We ran DD-RSH-CAM on Cu_i in antimonselite (Sb2Se3) (remark: this charge state isn't settled) and found that its nearest-neighbor Cu-Se distance (charge state +3) is 2.40 Å, its nearest-neighbor Cu-Se distance (charge state +1) is 2.41 Å and its nearest-neighbor Cu-Se distance (charge state -1) is 2.36 Å.